Computed values

According to HLE17, the (100) face of Cd2MgSSe2 (Imm2) (12.6-Å-thick slab) has an ionization potential of 7.34 eV.

According to DFT-LDA, Se substituting for I in a sheet of CaTlTeI (1 in 9) (remark: doubtful) has an ionization potential of 6.23 eV.

According to GGA-PBEsol, a sheet of ordered GaSe0.5S0.5 has an ionization potential of 6.02 eV.

At the DFT-LDA level, a sheet of GeAsSe shows an ionization potential of 4.75 eV.

According to SG4, the (010) face of ordered Mg0.25Zn0.75S (Cm) (5.8-Å-thick slab) has an ionization potential of 6.06 eV.

At the r2SCAN meta-GGA level, the (110) face of holmium orthovanadate (HoVO4) (I4_1/amd) (7.5-Å-thick slab) shows an ionization potential of 7.33 eV.

At the GGA-PBEsol level, the (110) face of intermetallic K2Pt (Fm-3m) (10.6-Å-thick slab) shows an ionization potential of 3.23 eV.

At the HSE06 hybrid DFT level, Zn replacing Al (Zn_Al) in a sheet of aluminium chloride (AlCl3) (substituted fraction x = 1/8) shows an ionization potential of 8.51 eV.

At the GGA-PBEsol level, the (100) face of cesium thallium copper chloride (CsTlCu2Cl4) (I222) (18.4-Å-thick slab) shows an ionization potential of 5.40 eV.

At the GGA-PBEsol level, the (11-20) face of Cu2AsCl (P3m1) (5.0-Å-thick slab) shows an ionization potential of 4.90 eV.

According to vdW-DF-cx, the (010) face of thallium(III) fluoride (TlF3) (Pnma) (3.5-Å-thick slab) has an ionization potential of 9.44 eV.

At the r2SCAN meta-GGA level, the (100) surface of BaCaCdSb2 (Cmc21) (9.4 Å film) shows an ionization potential of 3.87 eV.

According to LAK, the (110) face of CuRb2Cl2Br2 (Cmce) (9.8-Å-thick slab) has an ionization potential of 6.11 eV.

According to r2SCAN+rVV10, a sheet of germanium monoxide (GeO) (Pca2_1) (1-layer slab) has an ionization potential of 6.15 eV.

According to HLE17, the (010) face of BaHOBr (Pnma) (8.6-Å-thick slab) has an ionization potential of 7.49 eV.

At the r2SCAN meta-GGA level, the (110) surface of CsKSiH6 (F-43m) (8.6 Å film) shows an ionization potential of 4.48 eV.